Simulation summary

* Mg7Sn [I4/mmm], Bi substituting for Sn, 1 in 9: r²SCAN density of states within about 0.4 eV of the Fermi level 0.370 states/eV per atom
* Hf2TiCu4Si4 [C2/m], neutral copper-on-silicon antisite defect (next to 6 Cu, 2 Hf and 1 Ti), supercell of 33 atoms: r2SCAN+rVV10 density of states within about 0.4 eV of the Fermi level 0.402 states/eV per atom